First-principles data

We ran TPSS on a neutral missing scandium atom (V$_\text{Sc}$) (site 4 of 4) in Sc$_{9}$HfAl$_{2}$ (space group P4/mmm) (supercell size: 24 atoms) and found that its density of states N(E) averaged over approximately E$_{F}$ ± 0.4 eV is 1.310 states/eV per atom.
When a boron substitutional on carbon (B$_\text{C}$) in Ta$_{4}$GaAlC$_{2}$ (space group P$\bar{6}$m2) (substitution level 1/8) is calculated with r2SCAN+D3(BJ)-ATM+SOC, the density of states N(E) averaged over approximately E$_{F}$ ± 0.4 eV is 0.306 states/eV per atom.
We ran optPBE-vdW on Hf$_{2}$TiTaN (space group P4/mmm) and found that its density of states N(E) averaged over approximately E$_{F}$ ± 0.4 eV is 0.754 states/eV per atom.
When a molybdenum substitutional on yttrium (Mo$_\text{Y}$) in YB$_{4}$ (yttrium tetraboride) (space group P4/mbm) (substitution level 1/8) is calculated with BEEF-vdW, the density of states N(E) averaged over approximately E$_{F}$ ± 0.4 eV is 0.165 states/eV per atom.
When a neutral Al-on-Pd antisite (8-fold site) in Mg3Pd4Al2 (space group P-3m1) (36-atom cell) is calculated with r²SCAN, the density of states N(E) averaged over approximately E$_{F}$ ± 0.4 eV is 0.306 states/eV per atom.
We ran r²SCAN on a neutral missing silver atom (V$_\text{Ag}$) in Ag$_{2}$MnSbSe$_{4}$ (space group Pmn2$_{1}$) (supercell size: 32 atoms) and found that its density of states N(E) averaged over approximately E$_{F}$ ± 0.4 eV is 0.206 states/eV per atom, its near-E$_{F}$ spin polarization is 8.00 %, its net magnetic moment of the simulation cell (spin only) is 17.11 μ_B and its maximum atom-resolved spin moment is 4.330 μ_B.
We ran GGA-PBEsol on Sn substituting for Te in PtTe2 (space group P-3m1) (8.33% Sn) and found that its density of states N(E) averaged over approximately E$_{F}$ ± 0.4 eV is 0.357 states/eV per atom.
When Ge substituting for Si in Nb4SiC2P (space group P-6m2) (1 in 4) is calculated with GGA-PBEsol, the density of states N(E) averaged over approximately E$_{F}$ ± 0.4 eV is 0.366 states/eV per atom.
When Sb substituting for Se (next to 1 Mo and 2 Nb) in NbMo3S6Se2 (space group Pm) (1 in 4) is calculated with r²SCAN, the density of states N(E) averaged over approximately E$_{F}$ ± 0.4 eV is 0.229 states/eV per atom.
We ran HSE on Ti$_{2}$V$_{2}$AlN$_{3}$ (space group P6$_{3}$/mmc) and found that its density of states N(E) averaged over approximately E$_{F}$ ± 0.4 eV is 0.381 states/eV per atom.
We ran rev-vdW-DF2 on an aluminum substitutional on boron (Al$_\text{B}$) in Hf$_{4}$In$_{2}$BN (space group P$\bar{3}$m1) (substitution level 1/4) and found that its density of states N(E) averaged over approximately E$_{F}$ ± 0.4 eV is 0.447 states/eV per atom.
We ran OFR2 on a neutral missing antimony atom (V$_\text{Sb}$) (next to 2 Ga and 2 In) in In$_{4}$Ga$_{2}$As$_{3}$Sb$_{3}$ (space group Pm) (supercell size: 24 atoms) and found that its density of states N(E) averaged over approximately E$_{F}$ ± 0.4 eV is 0.198 states/eV per atom.
We ran SOGGA on a neutral missing tungsten atom (V$_\text{W}$) (site 4 of 4) in W$_{7}$MoN$_{8}$ (space group P2) (supercell size: 32 atoms) and found that its density of states N(E) averaged over approximately E$_{F}$ ± 0.4 eV is 0.448 states/eV per atom.
We ran GGA-PBEsol on a cadmium substitutional on aluminum (Cd$_\text{Al}$) (next to 6 Al and 8 Ru) in Ru$_{3}$PtAl$_{4}$ (space group Pmmm) (substitution level 1/16) and found that its density of states N(E) averaged over approximately E$_{F}$ ± 0.4 eV is 0.580 states/eV per atom.
When a copper substitutional on zinc (Cu$_\text{Zn}$) in Ba$_{3}$Au$_{2}$Zn$_{2}$P$_{4}$ (space group P$\bar{3}$m1) (substitution level 1/8) is calculated with r²SCAN, the density of states N(E) averaged over approximately E$_{F}$ ± 0.4 eV is 0.092 states/eV per atom.
When a neutral O interstitial in VMoIr6 (space group P-6m2) (24-atom cell) is calculated with HISS, the density of states N(E) averaged over approximately E$_{F}$ ± 0.4 eV is 0.357 states/eV per atom.
When Y$_{8}$Zn$_{2}$In (space group C2/m) is calculated with HSE, the density of states N(E) averaged over approximately E$_{F}$ ± 0.4 eV is 0.673 states/eV per atom.
We ran HSE on a neutral Zn vacancy (9-fold site) in Ca3Au2Zn9 (space group C2/m) (28-atom cell) and found that its density of states N(E) averaged over approximately E$_{F}$ ± 0.4 eV is 0.349 states/eV per atom.
We ran GGA-PBEsol on PdAu$_{2}$In (space group P4/mmm) and found that its density of states N(E) averaged over approximately E$_{F}$ ± 0.4 eV is 0.406 states/eV per atom.
We ran HSE on a hafnium substitutional on titanium (Hf$_\text{Ti}$) (site 2 of 2) in Ti$_{3}$NiS$_{6}$ (space group P$\bar{3}$1c) (substitution level 1/12) and found that its density of states N(E) averaged over approximately E$_{F}$ ± 0.4 eV is 0.287 states/eV per atom.
When a neutral missing lanthanum atom (V$_\text{La}$) in CaLa$_{6}$Te$_{8}$ (space group I4/mmm) (supercell size: 30 atoms) is calculated with r2SCAN+SOC (remark: doubtful), the density of states N(E) averaged over approximately E$_{F}$ ± 0.4 eV is 0.328 states/eV per atom.
When Ge substituting for Sn in IrSn2 (space group Fm-3m) (6.25% Ge) is calculated with vdW-DF3-opt1, the density of states N(E) averaged over approximately E$_{F}$ ± 0.4 eV is 0.455 states/eV per atom.
When a lead substitutional on indium (Pb$_\text{In}$) (site 1 of 2) in Au$_{12}$CuIn$_{3}$ (space group P4/mmm) (substitution level 1/6) is calculated with r²SCAN, the density of states N(E) averaged over approximately E$_{F}$ ± 0.4 eV is 0.315 states/eV per atom.
When Re substituting for Fe (site 1 of 2) in Fe3O4 (space group Amm2) (1 in 18) is calculated with v2-sregTM, the density of states N(E) averaged over approximately E$_{F}$ ± 0.4 eV is 0.480 states/eV per atom, the near-E$_{F}$ spin polarization is -14.80 %, the net magnetic moment of the simulation cell (spin only) is 1.377 μ_B and the maximum atom-resolved spin moment is 3.722 μ_B.
We ran TPSS on Zr substituting for Ta in D022 TaAl3 (space group I4/mmm) (20% Zr) and found that its density of states N(E) averaged over approximately E$_{F}$ ± 0.4 eV is 0.224 states/eV per atom.
When a neutral Sb-on-In antisite in MnAu7In2Sb2 (space group I4/mmm) (24-atom cell) is calculated with GGA-PBEsol (remark: not the ground state), the density of states N(E) averaged over approximately E$_{F}$ ± 0.4 eV is 0.449 states/eV per atom, the near-E$_{F}$ spin polarization is -15.58 %, the net magnetic moment of the simulation cell (spin only) is 8.954 μ_B and the maximum atom-resolved spin moment is 4.182 μ_B.
When Sc$_{3}$PdNi$_{2}$ (space group P4/mmm) is calculated with r2SCAN-L, the density of states N(E) averaged over approximately E$_{F}$ ± 0.4 eV is 0.681 states/eV per atom.
When a neutral missing gold atom (V$_\text{Au}$) (next to 10 Au and 2 Ca) in CaAu$_{7}$ (space group Fm$\bar{3}$m) (supercell size: 32 atoms) is calculated with MS-B86bl, the density of states N(E) averaged over approximately E$_{F}$ ± 0.4 eV is 0.338 states/eV per atom.
We ran r²SCAN on CaLaAuZn (space group F-43m) and found that its density of states N(E) averaged over approximately E$_{F}$ ± 0.4 eV is 0.648 states/eV per atom.
We ran r²SCAN on a niobium substitutional on protactinium (Nb$_\text{Pa}$) in PaO$_{2}$ (protactinium(IV) oxide) (space group Fm$\bar{3}$m) (substitution level 1/8) and found that its density of states N(E) averaged over approximately E$_{F}$ ± 0.4 eV is 0.959 states/eV per atom.
When TaSnSe$_{4}$ (space group C2/m) is calculated with rVV10, the density of states N(E) averaged over approximately E$_{F}$ ± 0.4 eV is 0.389 states/eV per atom.
When a nickel substitutional on platinum (Ni$_\text{Pt}$) in ZrPtSi (space group P6$_{3}$mc) (substitution level 1/12) is calculated with HSE, the density of states N(E) averaged over approximately E$_{F}$ ± 0.4 eV is 0.194 states/eV per atom.